Simulation summary

According to r2SCAN, Sc5ZrIr6 [Immm] (remark: elastically unstable) has a calculated density of 12.1 g/cm^3.

At the r2SCAN level, MoO3 [Pna21] shows a calculated density of 4.41 g/cm^3. In experiments on MoO3 (Pnma), the density is 4.696 g/cm³ (299 K).

According to r²SCAN+rVV10, TeO2 [Pmc21] has a calculated density of 5.87 g/cm^3. In the lab, TeO2 (P41212) shows a density of 6.02 g/cm³ (298 K).

According to r2SCAN, ordered GaAl2O5 [Pnnm] has a calculated density of 3.52 g/cm^3.

According to r2SCAN, U4Os7Ge6 [Im-3m] has a calculated density of 15.5 g/cm^3.

According to r²SCAN+U, Ba12V4O19 [C2/m] has a calculated density of 5.70 g/cm^3.

According to r2SCAN, MgZn2Ga5 [Immm] has a calculated density of 5.85 g/cm^3.

At the r2SCAN level, PaFe4P12 [Im-3] shows a calculated density of 5.88 g/cm^3.

At the r²SCAN+U level, Ca2NiCoO6 [I4/m] shows a calculated density of 4.70 g/cm^3.

At the r2SCAN level, Bi3TiO7 [C2221] shows a calculated density of 8.48 g/cm^3.

At the r2SCAN level, CuTaF6 [I4/m] shows a calculated density of 4.61 g/cm^3.

According to r²SCAN+rVV10, TaV2Se6 [C2/m] has a calculated density of 6.33 g/cm^3.

According to r2SCAN, Ca2Au3Ga4Ge [P-4m2] has a calculated density of 8.43 g/cm^3.

At the r²SCAN+rVV10 level, Ca2LaN [P4/nmm] shows a calculated density of 3.35 g/cm^3.

At the r2SCAN level, Lu5Pt3 [P63/mcm] shows a calculated density of 13.7 g/cm^3.

At the r2SCAN level, La5Si3O [P63/mcm] shows a calculated density of 5.66 g/cm^3.